Calculated properties

Formula  Symmetry  Method  Result
Cu1 Ga4 Zn1  I4/mcm  r2SCAN  interband part of Im ε(ω) at a photon energy of 0.5 eV 88; interband part of Im ε(ω) at a photon energy of 0.75 eV 82; interband part of Im ε(ω) at a photon energy of 1 eV 75; interband part of Im ε(ω) at a photon energy of 1.25 eV 85; interband part of Im ε(ω) at a photon energy of 1.5 eV 64; interband part of Im ε(ω) at a photon energy of 2 eV 38
C19H16N2O4  P1  r2SCAN+rVV10  electron band mass 7.10 m₀
Hf1 Mg2 Sn1  P4/mmm  r2SCAN  hafnium 5d density of states at the Fermi energy per eV per hafnium atom 1.08; tin 5s density of states at the Fermi energy per eV per tin atom 0.019; tin 5p density of states at the Fermi energy per eV per tin atom 0.22
Mo1 O3 Sr1  Ibam  r2SCAN+U  mh* along a 1.8 m₀; m*h,b 1.9 m₀
N1 Zn1 Zr3  Pm-3m  r2SCAN  unscreened plasma energy of the conduction electrons 3.56 eV; lowest plasmon energy 4.81 eV; transparency window width above the plasmon energy 0.00 eV; solar absorptance of an opaque sample 47 %; visible light transmission (VLT) through a 10 nm film 20 %; avg. Im ε_inter for λ from 800 to 2500 nm 25
CaHf4Se8  R-3m  r2SCAN+rVV10  formation energy per atom -1.63 eV per atom
Ba4 Cu7 O15 Y2  Cmmm  r2SCAN  n(Ba 5p) per atom summed over filled states 5.9; mean energy of the filled barium 5p states measured from the Fermi level -11.13 eV; n(Y 4d) per atom summed over filled states 1.2; mean energy of the filled yttrium 4d states measured from the Fermi level -3.67 eV; n(Cu 3d) per atom summed over filled states 9.2; mean energy of the filled copper 3d states measured from the Fermi level -2.80 eV
Na2 O8 P2 Ti1  P-3  r2SCAN  average volume per atom 13.0 Å³ per atom